Simulation summary

At the r²SCAN level, Fe on Ga's site next to Li on Ga's site in wurtzite GaN (P63mc) (in its lowest form at each charge) (remark: the spin is unsure; not checked against measurements) shows a lowest principal value of the elastic dipole (positive if it expands the crystal) (charge 0) of -0.8 eV, a middle principal value of the elastic dipole (positive if it expands the crystal) (charge 0) of -0.7 eV and a highest principal value of the elastic dipole (positive if it expands the crystal) (charge 0) of 3.9 eV. At the r²SCAN level, a gallium–carbon defect pair (Ga_Al–C_Al) in corundum (Al2O3) (in its lowest form at each charge) (remark: the supercell may bias an open shell's anisotropy; not checked against measurements) shows a lowest principal value of the elastic dipole (positive if it expands the crystal) (charge +2, Fermi level at the valence band top) of -0.6 eV, a middle principal value of the elastic dipole (positive if it expands the crystal) (charge +2, Fermi level at the valence band top) of 1.8 eV and a highest principal value of the elastic dipole (positive if it expands the crystal) (charge +2, Fermi level at the valence band top) of 26.7 eV. According to r²SCAN, a titanium–nitrogen defect pair (Ti_Si–N_C) in 4H-SiC (in its lowest form at each charge) (remark: not checked against measurements) has a lowest principal value of the elastic dipole (positive if it expands the crystal) (charge +1, Fermi level at the valence band top) of -4.2 eV, a middle principal value of the elastic dipole (positive if it expands the crystal) (charge +1, Fermi level at the valence band top) of 4.4 eV and a highest principal value of the elastic dipole (positive if it expands the crystal) (charge +1, Fermi level at the valence band top) of 10.0 eV. At the r²SCAN level, a zirconium–carbon defect pair (Zr_Al–C_N) in wurtzite AlN (P63mc, hexagonal) (in its lowest form at each charge) (remark: not checked against measurements) shows a lowest principal value of the elastic dipole (positive if it expands the crystal) (charge -1, Fermi level at the valence band top) of 4.4 eV, a middle principal value of the elastic dipole (positive if it expands the crystal) (charge -1, Fermi level at the valence band top) of 23.5 eV and a highest principal value of the elastic dipole (positive if it expands the crystal) (charge -1, Fermi level at the valence band top) of 27.1 eV. At the r²SCAN level, a gallium–aluminum defect pair (Ga_Mg–Al_Mg) in B1 MgO (in its lowest form at each charge) (remark: the pair may not be bound; not checked against measurements) shows a lowest principal value of the elastic dipole (positive if it expands the crystal) (charge +2, Fermi level at the valence band top) of -2.6 eV, a middle principal value of the elastic dipole (positive if it expands the crystal) (charge +2, Fermi level at the valence band top) of -2.4 eV and a highest principal value of the elastic dipole (positive if it expands the crystal) (charge +2, Fermi level at the valence band top) of -1.4 eV. At the r²SCAN level, a vacancy–indium defect pair (Va_Zn–In_Zn) in wurtzite ZnO (in its lowest form at each charge) (remark: not checked against measurements) shows a lowest principal value of the elastic dipole (positive if it expands the crystal) (charge -1, Fermi level at the valence band top) of -2.2 eV, a middle principal value of the elastic dipole (positive if it expands the crystal) (charge -1, Fermi level at the valence band top) of 5.5 eV and a highest principal value of the elastic dipole (positive if it expands the crystal) (charge -1, Fermi level at the valence band top) of 5.7 eV. According to r²SCAN, a niobium–fluorine defect pair (Nb_Hf–F_O) in monoclinic HfO2 (P21/c, monoclinic) (in its lowest form at each charge) (remark: the supercell may bias an open shell's anisotropy; not checked against measurements) has a lowest principal value of the elastic dipole (positive if it expands the crystal) (charge +1, Fermi level at the valence band top) of -5.4 eV, a middle principal value of the elastic dipole (positive if it expands the crystal) (charge +1, Fermi level at the valence band top) of -0.8 eV and a highest principal value of the elastic dipole (positive if it expands the crystal) (charge +1, Fermi level at the valence band top) of 2.0 eV. At the DD-r2SCAN level, Mg on In's site next to O on P's site in zinc-blende InP (F-43m) (in its lowest form at each charge) shows a lowest principal value of the elastic dipole (positive if it expands the crystal) (charge 0) of -11.9 eV, a middle principal value of the elastic dipole (positive if it expands the crystal) (charge 0) of -11.9 eV and a highest principal value of the elastic dipole (positive if it expands the crystal) (charge 0) of -11.6 eV. At the HSE06 level, a vacancy–beryllium defect pair (Va_B–Be_B) in zincblende BN (in its lowest form at each charge) (remark: the pair may not be bound; not checked against measurements) shows a lowest principal value of the elastic dipole (positive if it expands the crystal) (charge -1, Fermi level at the valence band top) of 7.8 eV, a middle principal value of the elastic dipole (positive if it expands the crystal) (charge -1, Fermi level at the valence band top) of 11.2 eV and a highest principal value of the elastic dipole (positive if it expands the crystal) (charge -1, Fermi level at the valence band top) of 11.9 eV. According to HSE06, a hydrogen–aluminum defect pair (H_i–Al_Ge) in α-quartz GeO2 (in its lowest form at each charge) (remark: the supercell may bias an open shell's anisotropy; not checked against measurements) has a lowest principal value of the elastic dipole (positive if it expands the crystal) (charge +1, Fermi level at the valence band top) of -1.6 eV, a middle principal value of the elastic dipole (positive if it expands the crystal) (charge +1, Fermi level at the valence band top) of 0.8 eV and a highest principal value of the elastic dipole (positive if it expands the crystal) (charge +1, Fermi level at the valence band top) of 3.1 eV. According to r²SCAN, a hydrogen–tantalum defect pair (H_i–Ta_Zr) in baddeleyite (ZrO2) (in its lowest form at each charge) (remark: the supercell may bias an open shell's anisotropy; not checked against measurements) has a lowest principal value of the elastic dipole (positive if it expands the crystal) (charge -1, Fermi level at the valence band top) of -5.4 eV, a middle principal value of the elastic dipole (positive if it expands the crystal) (charge -1, Fermi level at the valence band top) of 0.2 eV and a highest principal value of the elastic dipole (positive if it expands the crystal) (charge -1, Fermi level at the valence band top) of 4.1 eV. According to HSE06, Al on Si's site next to S on O's site in alpha-quartz SiO2 (P3221) (in its lowest form at each charge) (remark: not checked against measurements) has a lowest principal value of the elastic dipole (positive if it expands the crystal) (charge +1, Fermi level at the valence band top) of -11.9 eV, a middle principal value of the elastic dipole (positive if it expands the crystal) (charge +1, Fermi level at the valence band top) of 0.8 eV and a highest principal value of the elastic dipole (positive if it expands the crystal) (charge +1, Fermi level at the valence band top) of 10.2 eV.